Computed values

When interstitial H near the interface of amorphous Al2O3 on ZnO(11-20) (4.2 Å into the amorphous Al2O3 from interface 2, bonded to 1 O at charge +1, bonded to 1 Al at charge -1, Fermi level at the VBM of ZnO, against H2 molecules) is calculated with HISS (remark: one site in one model; includes a wider rearrangement of the stack; not converged with the cell's size; not checked against measurements), the E^f (q = +1) is -4.25 eV.

We ran RPBE//rev-vdW-DF2 on Hf(NH3)Cl on Hf/N-terminated HfN(100) (remark: the same calculation in rev-vdW-DF2 missed its lab check) and found that its formation energy referenced to solid Hf and gas-phase HCl, NH3 and H2 is -1.16 eV.

When ZrCl adsorbed on Al-terminated D023-ZrAl3(110) is calculated with optB88-vdW//rev-vdW-DF2 (remark: the same calculation in rev-vdW-DF2 missed its lab check), the reaction energy of formation from solid zirconium, gaseous HCl and gaseous H2 is -2.12 eV.

We ran r2SCAN meta-GGA on a near-interfacial silicon vacancy in a SiO2/Si0.75Ge0.25 heterostructure ((110) orientation, Si0.75Ge0.25 strained in plane to match silicon) (8.7 Å inside Si0.75Ge0.25 measured from interface 1, 3 Ge + 1 Si first neighbours, Fermi energy at the top of the Si0.75Ge0.25 valence band, μ_Si referenced to Si) (remark: one site in one model; not converged with the cell's size; not checked against measurements) and found that its E^f (q = +1) is 3.47 eV.

When adsorbed Al(CH3)2 on the Al-terminated RuAl(100) slab with a preadsorbed acac coverage of 2.5 nm⁻² (1.61 nm² cell, acac: acetylacetonate) is calculated with rev-vdW-DF2 (remark: this method missed its lab check on clean surfaces), the reaction energy of formation from solid aluminum, gaseous CH4 and gaseous H2 is 0.56 eV.

When a single aluminum vacancy near the interface of fully strained Al0.5Ga0.5N on (0001)-oriented GaN (4.1 Å into the Al0.5Ga0.5N from interface 1, the Ga face, (0001), of GaN against Al0.5Ga0.5N, at a site bonded to 4 N, Fermi level at the VBM of GaN, against fcc Al) is calculated with r2SCAN meta-GGA (remark: one site in one model; a broken-symmetry spin state; not checked against measurements), the E^f (q = +1) is 9.30 eV.

We ran rev-vdW-DF2 on SiFI adsorbate on Mo5Si3(110), Si-terminated (remark: this method missed its lab check) and found that its E_form using HF, SiH4, HI and H2 gases as references is -3.06 eV.

When substitutional copper (Cu_Ga) near the interface in an amorphous Al2O3-on-InGaZnO4 stack, both layers amorphous (0.5 Å into the amorphous InGaZnO4 from interface 2, at a site bonded to 5 O, Fermi level at the VBM of amorphous InGaZnO4, against fcc Cu and α-Ga) is calculated with HISS (remark: one site in one model; a hybrid's energy for a metal is a doubtful reference; not checked against measurements), the E^f (q = 0) is 4.12 eV, the E^f (q = -1) is 5.68 eV and the E^f (q = -2) is 9.35 eV.

When Si-terminated HfSi(210) (lattice constants b < c < a) with adsorbed SiH3SiHSiH3 is calculated with optB88-vdW//rev-vdW-DF2 (remark: the same calculation in rev-vdW-DF2 missed its lab check), the formation energy with SiH4(g) and H2(g) as reference states is -1.96 eV.

When F-precovered Ru(0001) (11.8 F per nm²) with adsorbed SiH3 (periodic surface cell of 1.02 square nanometres) is calculated with rev-vdW-DF2 (remark: this method missed its lab check on clean surfaces; an adsorbed state may be short-lived), the formation energy with SiH4(g) and H2(g) as reference states is -1.02 eV and the weakening of adsorption relative to the clean surface (positive if weaker) is 1.57 eV.

We ran HSE06 hybrid DFT on substitutional zinc (Zn_Hf) near the interface in an amorphous HfO2-on-InGa3Zn2O8 stack, both layers amorphous (d = 2.5 Å from interface 2 (a-HfO2 side), 6-coordinated by O, EF = EV of a-InGa3Zn2O8, reservoirs hcp Zn and hcp Hf) (remark: one site in one model; includes a wider rearrangement of the stack; not converged with the cell's size; a hybrid's energy for a metal is a doubtful reference; not checked against measurements) and found that its E^f (q = 0) is 8.00 eV.

We ran rev-vdW-DF2 on Ir(100) with adsorbed CCCH2CH2C(O)O (remark: this method missed its lab check) and found that its E_f [CH4(g)/H2O(g)/H2(g) reference] is 4.44 eV.

We ran rev-vdW-DF2 on CCCC(CF3)O adsorbed on Al/Cu-terminated θ-CuAl2(101) (remark: this method missed its lab check; the surface itself rearranges) and found that its E_form using CH4, H2O, HF and H2 gases as references is 8.81 eV.

When one added water molecule, intact or split into two hydroxyls, in amorphous Ga-Zn oxide (Ga:Zn = 1:2) (at a site beside a void where it rests at charge 0 as two hydroxyls, with O bonded to Ga at 1.98 Å, Zn at 2.06 Å, Zn at 2.11 Å, and O bonded to Zn at 2.03 Å, Zn at 2.08 Å, Zn at 2.09 Å, Fermi level at the conduction band minimum, against water vapour) is calculated with DD-PBE0 (remark: a learned potential made the glass; not checked against measurements, and a related check on crystals missed; without dispersion; one site in one model), the defect formation energy E^f[X^q] for q = 0 is -1.28 eV.

We ran r2SCAN meta-GGA on an interstitial O defect in the near-interface region of an amorphous Al2O3/bixbyite In2O3(001) stack (0.0 Å into the amorphous Al2O3 from interface 2, bonded to 1 Al + 1 In + 1 O at charge +2, bonded to 4 In at charge -2, Fermi level at the VBM of bixbyite In2O3, against O2 molecules) (remark: one site in one model; not checked against measurements) and found that its E^f (q = +1) is 0.58 eV and its E^f (q = 0) is 1.21 eV.

We ran HISS on a near-interfacial O_i defect in the SiO2-on-4H-SiC(1-100) structure (0.0 Å into the 4H-SiC from interface 2, bonded to 1 C + 1 Si at charge +1, bonded to 2 Si at charge -2, Fermi level at the VBM of 4H-SiC, against O2 molecules) (remark: one site in one model; not checked against measurements) and found that its E^f (q = +1) is -0.82 eV and its E^f (q = 0) is -0.85 eV.